At the r2SCAN meta-GGA level, Mn1 Mo1 V4 (P4/mmm) shows a ρ_calc of 7.32 g/cm^3.